First-principles data

| formula | system | theory | remark | result |
|---|---|---|---|---|
| uncharged aqueous species [Ta(C10H12N2O8)(OH)(H2O)] | square antiprismatic, singlet, ligand bound by 2 amine N and 4 carboxyl O; ligand, in any protonation state: ethylenediaminetetraacetate | ωB97M-V/SMD//B3LYP-D4 with no outer waters | - | intrinsic atomic orbital charge on Ta 1.95 e; intrinsic atomic orbital charge on the ethylenediaminetetraacetate ligand -1.78 e; intrinsic atomic orbital charge on the water ligand 0.20 e; intrinsic atomic orbital charge on the hydroxide ligand -0.38 e; intrinsic atomic orbital charge on the most positive H 0.441 e |
| gaseous TiMeCl3 | name: trichloro(methyl)titanium | CCSD(T)//ωB97X-D3(BJ) | not checked against measurements | vertical ionization energy 10.77 eV; adiabatic ionization energy 9.88 eV; vertical electron affinity 1.66 eV; adiabatic electron affinity 2.17 eV; anion vertical detachment energy 2.61 eV |
| (2×1)-reconstructed Si(100) surface with each dimer atom capped by one H | Hf atom (in C12H30HfN3; bonded to 3 N, and to Si of the surface) of the adsorbed product of the step Si-H* + Hf(NEt2)4 → Si-Hf(NEt2)3* + HNEt2, at a coverage of 0.85/nm² | r2SCAN+rVV10 | the product may have lower forms | bond length Hf-N 2.01 Å; bond length Hf-Si (to the surface) 2.83 Å; height above the adsorbate-free surface's top heavy atom 2.9 Å |
| amorphous InGaZnO_x (In/Ga/Zn molar ratio 1/2/1) | O atom (of a hydroxyl; neighbours Ga at 2.07 Å (which has 5 O), In at 2.23 Å (6 O), In at 2.25 Å (5 O); H at 0.978 Å; 0.98 Å from the defect) at interstitial H (charge +1; as a hydroxyl; nearest metals Ga at 2.5 Å, In at 2.7 Å, Zn at 2.7 Å, In at 2.9 Å and Ga at 2.9 Å) | HSE06 ΔSCF on r2SCAN geometries | a learned potential made the glass; without the cell's charged background, about 0.2 eV higher per unit of positive charge | core-level O 1s binding-energy shift (relative to its element's mean in the defect-free film) 1.28 eV |
| the gas-phase reaction SbF → Sb + F | - | PBE0-D3(BJ) | - | bond dissociation enthalpy at 298 K 397.4 kJ/mol; reaction entropy at 298 K and 1 bar 99 J/(mol K) |
| amorphous InGaZnO_x (In/Ga/Zn molar ratio 2/2/1) | O atom (bonded to 2 In and 1 Zn; 2.28 Å from the defect) at interstitial H (charge -1; as a hydroxyl; nearest metals Ga at 2.3 Å, In at 2.4 Å, In at 2.4 Å, Zn at 2.5 Å and Ga at 2.5 Å) | r²SCAN | not checked against measurements; a learned potential made the glass; it may ionize in a larger cell; metals trap two of the electrons, and in HSE06 such forms are almost never as stable as charge +1; without the cell's charged background, about 0.2 eV higher per unit of positive charge; with the core hole its sign may differ | initial-state O 1s binding-energy shift (relative to its element's mean in the defect-free film) -0.98 eV; initial-state O 1s binding-energy shift (relative to the same atom without the defect) -0.10 eV |
| unsupported 6-cation-layer (100) slab cleaved from ferroelectric o-HfO2 (Pca21) | polar axis: c, adsorbed HCl: 1 per face, cell area: 25 Å² | HSE06 on r2SCAN+rVV10 geometries | not checked against measurements; sensitive to the arrangement of H; the k-mesh can miss a band edge | ionisation energy (mean of both faces) 8.40 eV; electron affinity (mean of both faces) 3.06 eV; calculated band gap (counting any surface states) 5.34 eV |
| p(2×1)-O/Mo(110) (0.5 ML, threefold hollow) | surface O atom (bonded to 3 Mo, and to Si of the adsorbate; 0.3 Å above the adsorbate-free surface's top heavy atom) beside reacted SiH3(NiPr2) (split into C6H16NSi (on O) and H (on Mo)), at a coverage of 0.89/nm² | r2SCAN+rVV10 | other products may be lower | shortest bond length O-Mo 2.13 Å; longest bond length O-Mo 2.22 Å; bond length O-Si (to the adsorbate) 1.70 Å |
| (0001) slab in vacuum with 2 cation layers cleaved from bulk wurtzite AlN (space group P6_3mc) | 2×2 cell, with 3 × (OH⁻ added on the positive face and H⁺ added on the negative face) per 33 Å² cell, faces named by its polarization as cut | r2SCAN+rVV10 | not checked against measurements; the film left that phase as it relaxed, and what it became depends on the search; the phase may yet survive in DFT; rough, as the bare film leaves this phase | energy change from the bare film (per pair of charges put on the faces, taking up H2O, negative if favorable) -2.452 eV |
| Al-rich APB in CsCl-structure RhAl, boundary plane (1 0 0), APB vector 1/2[1 -1 1] | - | PBEsol + Landauer transport | the same calculation in r2SCAN missed its lab check on pure metals' clean boundaries | specific resistance 1.21 fΩ m²; mean electron reflection probability 36.9 %; Landauer conductance per area 0.3036 ×10¹⁵ S/m² |
| Si–N bond-breaking reaction between HF2⁻ and a cluster mimicking silicon nitride (Si(NH2)3-NHSi(NH2)3) under aqueous conditions | explicit solvation by 3 further H2O, 1 mol dm⁻³ etchant, by an associative mechanism | ωB97M-V/SMD//B3LYP-D4 | this method missed its lab check; in ωB97M-V/SMD it lies below a neighboring minimum, so is no barrier from that side | Gibbs energy of the second transition state relative to the separated reactants (H transfer, 25 °C) 22.3 kJ/mol |
| gas-phase reaction SeH(NHtBu) → Se + tBuNH2 | - | CCSD(T)//PBE0-D3(BJ) | not checked against measurements | reaction enthalpy at 298 K 113.4 kJ/mol |